ScCuAg (P4/mmm, #123) was studied in r2SCAN, where its electron occupation of the 3d subshell per scandium atom equals 2.0, its Sc 3d-band center vs. EF (occupied states) equals -2.00 eV, its electron occupation of the 3d subshell per copper atom equals 9.7, its Cu 3d-band center vs. EF (occupied states) equals -3.04 eV, its electron occupation of the 4d subshell per silver atom equals 9.7 and its Ag 4d-band center vs. EF (occupied states) equals -5.48 eV.
NbGaGe (Cmcm, #63) was studied in r2SCAN, where its CIE L* equals 76, its redness (a*) equals 1, its CIELAB b* (+ yellow, − blue) equals 2 and its chroma (C*ab) equals 2.
Within r²SCAN+rVV10, Ba₂P (Cmce, #64) (remark: elastically unstable) is found to have a calculated density of 3.47 g/cm3.
tin(IV) selenite (R3, #146) was studied in r²SCAN+rVV10 shifted to the HSE06 gap, where its no(589 nm) equals 1.98 and its real part of the refractive index for E ∥ c at 589 nm equals 1.79.
Mn₃CrO₈ (R3̄m, #166) was studied in r²SCAN+U+rVV10, where its electron effective mass m* equals 4.20 m_0.
Within r²SCAN+rVV10, BiPa3S8 (R-3m) is found to have a total spin moment (SOC included) of 0.24 μB per formula unit.
SrMgRh (P6̄2m, #189) was studied in r2SCAN, where its small-sphere absorption in water over the 400–700 nm range equals 21 μm²/μm³ and its small-sphere absorption in water over the 700–1350 nm range equals 5.4 μm²/μm³.
Within r2SCAN, YPd₁₂Bi₃ (P4/mmm, #123) (remark: metallic, and in good metals electrons carry most of the heat) is found to have a ratio of bulk modulus to shear modulus of 3.40, a longitudinal elastic wave velocity (vl) of 4.03 km/s, a shear sound velocity of 1.85 km/s, a mean sound speed of 2.09 km/s, a T_Debye of 241 K and an amorphous limit of the lattice thermal conductivity of 0.65 W/mK.
Within r2SCAN, Y₅Rh₄Ir (P4/mmm, #123) is found to have a wavelength of the reflectance dip of 480 nm and a dip reflectivity R_dip of 31 %.
Ca₂LaNbO₆ (R3, #146) was studied in r2SCAN, where its B0 equals 122 GPa.
Within r2SCAN, MoMnIrGe (F4̄3m, #216) is found to have an interband part of Im ε(ω) at a photon energy of 0.5 eV of 17, an interband part of Im ε(ω) at a photon energy of 0.75 eV of 9.0, an interband part of Im ε(ω) at a photon energy of 1 eV of 25, an interband part of Im ε(ω) at a photon energy of 1.25 eV of 17, an interband part of Im ε(ω) at a photon energy of 1.5 eV of 16 and an interband part of Im ε(ω) at a photon energy of 2 eV of 24.
Within r2SCAN, Cu₂U₃S₇ (P6₃, #173) is found to have a ΔEf of -1.5 eV atom⁻¹.
Within r2SCAN, Ca₅YS₆ (C2/m, #12) is found to have a distance between the nearest yttrium and sulfur atoms of 2.78 Å and a distance between the nearest calcium and sulfur atoms of 2.82 Å.
Zr₂MnGe₂ (P4/mbm, #127) was studied in r2SCAN, where its Bader volume averaged over Zr sites equals 15.5 Å³, its Bader volume averaged over Mn sites equals 16.2 Å³ and its Bader volume averaged over Ge sites equals 21.4 Å³.
C₆H₁₄N₂O₁₀ (P1̄, #2) was studied in r²SCAN+rVV10, where its energy above the hull (EAH) equals 348 meV/atom, its cohesive energy per atom equals 4.24 eV atom⁻¹ and its calculated density equals 1.77 g/cm3.
Within r²SCAN+rVV10 shifted to the HSE06 gap, CrC₃N₃H₆S₆ (R3̄, #148) is found to have a static refractive index n(0) of 2.03, an ion-clamped dielectric constant of 4.12, a 589 nm refractive index of 2.12, a Δn(λ → ∞) of 0.019, a birefringence at 589 nm of 0.016 and an Abbe no. of 16.